Calculated properties

* amorphous In-Ga-Zn-O (In:Ga:Zn = 1:3:6), Zn atom (with a share of the trapped electrons; neighbours O at 1.91 and 1.97 Å; nearest metal In at 2.61 Å; 3.76 Å from the defect) at interstitial H (charge -1; as a hydroxyl; nearest metals Zn at 2.4 Å, Zn at 2.4 Å, Zn at 2.6 Å, Ga at 2.7 Å and Ga at 2.8 Å): r2SCAN ΔSCF (remark: not checked against measurements; a learned potential made the glass; metals trap two of the electrons, and in HSE06 such forms are almost never as stable as charge +1; includes a lasting rearrangement of the glass; without the cell's charged background, about 0.2 eV higher per unit of positive charge) ΔEB(Zn 2p) with respect to the pristine-film Zn average 0.37 eV
* GaCl3 adsorbed on amorphous SiO2 with 4.1 OH per nm², coverage 0.69 per nm², intact: r2SCAN+rVV10 (remark: one small patch, and a learned potential made the glass; the surface is metastable, as it has a lower form) Q_Bader(adsorbate), net -0.07 e, adsorption-induced vacuum level shift 0.68 eV
* wurtzite ZnO, vacancy–Li defect pair (V_{Zn}–Li_{Zn}), in its lowest form at each charge: HSE06 hybrid DFT (remark: the pair may not be bound; its two charges lie on unlike sites or axes; not checked against measurements) defect level E(-2/-3) − Ev, hydrostatic strain with ΔV/V₀ = -1.5% 2.046 eV, defect level E(-2/-3) − Ev, hydrostatic strain with ΔV/V₀ = +1.5% 2.014 eV, (-2/-3) charge transition level above the VBM at -2% biaxial strain in the (001) plane 2.072 eV, (-2/-3) charge transition level above the VBM at +2% biaxial strain in the (001) plane 1.991 eV, (-2/-3) charge transition level above the VBM at -1% strain under uniaxial stress along [100], most favorable defect orientation 2.024 eV, (-2/-3) charge transition level above the VBM at +1% strain under uniaxial stress along [100], most favorable defect orientation 2.011 eV
* gaseous BH(AsH3), name: (arsine)hydridoboron: ωB97M-V//ωB97X-D3(BJ) (remark: not checked against measurements; a ground state's spin is unsure; a species has a lower, rearranged form; the neutral has a lower form) IP_vert 6.96 eV, adiabatic ionization energy (rearranged cation) 6.08 eV, vertical EA 0.21 eV, adiabatic EA (anion rearranges during geometry optimization) 3.87 eV
* α-GaN, interstitial N (N_{i}), net spin 1 μB at charge +2 and 2 μB at charge +1: DD-r2SCAN (remark: such values missed their lab check) emission linewidth at 0 K for electron capture by the +2 charge state 0.54 eV
* Gd-doped wurtzite Ga0.75Sc0.25N with Gd on 4.17% of cation sites, stress-free, one quasi-random Ga34Sc12Gd2N48 cell, lowest unconstrained path found for polarization reversal in 48 formula units: DFT-LDA (remark: not checked against measurements) ferroelectric switching barrier 85.9 meV per formula unit
* shorted capacitor of wurtzite Al0.67Sc0.33N (0001) on Ti-ended TiN(111) and under Al(111), 8 cation planes thick, ordered alloy with zigzag chains of the rarer cation, rock-salt TiN and fcc Al strained to fit the film, abrupt single-domain model, polarized toward the top interface, planes counted from the interface that the polarization points away from: r2SCAN+rVV10 (remark: not checked against measurements; the bottom electrode is strained by up to 5.6%) out-of-plane polar cation–anion displacement in cation layer 1 0.62 Å, out-of-plane polar cation–anion displacement in cation layer 2 0.51 Å, out-of-plane polar cation–anion displacement in cation layer 3 0.52 Å, out-of-plane polar cation–anion displacement in cation layer 4 0.52 Å, out-of-plane polar cation–anion displacement in cation layer 5 0.52 Å, out-of-plane polar cation–anion displacement in cation layer 6 0.52 Å
* Bi3PbIn4 (#140), r2SCAN structure: LAK + Boltzmann transport with a constant mean free path (remark: not checked against measurements; without dispersion, so weakly bound layers or chains may lie too far apart) transverse orbital magnetoresistance Δρ/ρ at Bλ = 100 T nm (averaged over three axes) 8.9 %, transverse orbital magnetoresistance Δρ/ρ at Bλ = 1000 T nm (averaged over three axes) 140 %, orbital Δρ∥/ρ0 averaged over three axes at Bℓ = 100 T·nm 4.5 %, orbital Δρ∥/ρ0 averaged over three axes at Bℓ = 1000 T·nm 49 %
* TMCS/Ni(111) adsorption system with a bare substrate surface, coverage 1.20 per nm², intact: rev-vdW-DF2 (remark: the same calculation in r2SCAN+rVV10 missed its lab check) adsorption energy E_ads (negative = exothermic) -0.57 eV
* H2O adsorbed on bare Mo(110), coverage 0.89 per nm², intact: rev-vdW-DF2 (remark: at best metastable, as a reacted form is lower in r2SCAN+rVV10) shortest adsorbate–surface O–Mo distance 2.30 Å
* amorphous In-Ga-Zn-O (In:Ga:Zn = 4:2:3), O atom (bonded to 4 In at 2.15 to 2.30 Å), defect-free, quenched sample 6: r2SCAN with semicore states (remark: such values missed their lab check; a learned potential made the glass) ¹⁷O NMR quadrupolar coupling parameter C_Q 2.33 MHz
* reaction Ru(CH2CHCHCH2)(PhEt)* → Ru(cyclo[C(CHCH3)CHCHCHCHCH])(CH2CHCHCH2)* + H* on Ru(0001) precovered with 1.3 PhEt per nm², 1.59 nm² cell, PhEt: ethylbenzene: RPBE//rev-vdW-DF2 (remark: the reactant is unbound in this method, so this means little) activation barrier relative to the adsorbed reactant 0.71 eV
* AlN(10-10), with one NH2 on each top Al and one H on each top N, reaction N-AlMe2* + NH3 → N-AlMe(NH2)* + CH4 (co-reactant's ligand exchange; following N-H* + AlMe3 → N-AlMe2* + CH4; the grafted Al is bonded to one N and one NH2 of the surface), 0.93 nm² cell: ωB97M-V//r2SCAN+rVV10 (remark: r2SCAN+rVV10 missed its lab check on barriers; a higher saddle may lie on the way) activation energy from the adsorbed state 1.82 eV, ΔE‡ measured from the infinitely separated reactants 1.44 eV, Eb,rev referenced to the adsorbed products 2.09 eV
* surface step CHCHCHCHC(CH)O* + O* → CHCHCHCHC(C)O* + OH* on the (211) face of iridium: RPBE//rev-vdW-DF2 transition-state energy relative to the separately adsorbed reactants 1.60 eV
* SiO adsorbate on Al3Ta(110), Al-terminated: rev-vdW-DF2 (remark: this method missed its lab check on binding energies) adsorption free energy in the harmonic approximation at 200 °C and 10 Pa -0.98 eV, adsorption free energy in the harmonic approximation at 300 °C and 10 Pa -0.74 eV, adsorption free energy in the harmonic approximation at 400 °C and 10 Pa -0.49 eV
* Si3N4 (#176), β-Si3N4-type structure, in uniaxial strain normal to (11-20), lateral lattice held: HSE06 on r2SCAN geometries (remark: on a coarse k-mesh that may miss the band edges) band-gap energy at the highest point of the r2SCAN stress–strain curve 2.62 eV
* amorphous In-Ga-Zn-O (In:Ga:Zn = 2:2:1), O atom (bonded to 2 In, 1 Ga and 1 Zn at 1.86 to 2.23 Å), defect-free, quenched sample 1: HSE06 on r2SCAN geometries (remark: such values missed their lab check; a learned potential made the glass) ¹⁷O NMR quadrupolar coupling parameter C_Q 0.95 MHz
* underdense amorphous InGaZnO4 of density 5.24 g/cm³, Ga atom (bonded to 4 O; 3.67 Å from the defect) at an O vacancy holding two H (charge 0; as two H on metals; the missing O was bonded to 2 Ga and 2 Zn; nearest metals Ga at 1.8 Å, Zn at 2.1 Å, Ga at 2.7 Å, Zn at 2.7 Å and Zn at 3.6 Å): r2SCAN meta-GGA (remark: such values missed their lab check; a learned potential made the glass; includes a lasting rearrangement of the glass) quadrupole interaction constant C_Q of the ⁷¹Ga nucleus -9.3 MHz, ηQ 0.54
* MgAl2O4 spinel (Fd-3m), In on Mg's site: r2SCAN meta-GGA Bader charge on In for defect charge state q = +1 1.93 e, Bader charge on In for defect charge state q = 0 1.43 e, Bader charge on In for defect charge state q = -1 0.91 e
* gas-phase addition of SiH4 to OsO4 to form OsO2(SiH3O)(OH): r2SCAN-D4//ωB97X-D3(BJ) (remark: not checked against measurements) Δ‡H at 298 K (singlet PES, referenced to separated reactants) 57.1 kJ mol⁻¹
* gas-phase ion-pair formation e⁻ + MgH(OMe) → MgH⁺ + OCH3⁻ + e⁻: CCSD(T)//ωB97X-D3(BJ) (remark: not checked against measurements) thermodynamic threshold (T = 0 K) 9.65 eV
* germanium (100)-(2×1) surface with one OH group and one hydrogen atom per dimer and the groups lined up on one side of the row, band of the O-H stretch of OH bonded to Ge (one mode per cell) at the reacting site after the step O-H* + SiMe3(NMe2) → O-SiMe3* + HNMe2, 1.3 nm² cell: rev-vdW-DF2 (remark: not checked against measurements; the product may have lower forms) per-cell infrared absorption intensity for light polarized normal to the surface 18 km/mol
* 4H-SiC, Co interstitial defect (Co_{i}), net spin 2 μB at charge +1 and 1 μB at charge 0, in a metastable form at charge 0: DD-r2SCAN (remark: one charge is never the lowest (negative U); one vibration describes it poorly; from an extrapolated curve; such barriers missed their lab check, and real ones can be far lower) classical e⁻ capture barrier (CCD curve crossing, q_initial = +1) 0.02 eV, Eb (Marcus), electron capture, q = +1 0.01 eV, hole capture barrier from Marcus theory (initial charge state 0) 0.58 eV
* ordered Hf0.5Zr0.5O2 (#4), Na-for-Zr substitution (Na_{Zr}), an ordered alloy: r2SCAN with HSE06 band edges + a polaron self-interaction correction (remark: a charge may not be stable) zero-phonon line energy E_ZPL for capture of an electron by the defect with charge -2 4.31 eV, reorganisation energy λ for electron capture by a centre of charge -2 1.26 eV, mean phonon energy ħω for electron capture at q = -2 55 meV, lower bound on the Huang–Rhys factor S for electron capture in charge state -2 23.0, configuration-coordinate crossing-point barrier for electron capture by the -2 charge state 1.83 eV, emission linewidth at 300 K for electron capture by the -2 charge state 0.70 eV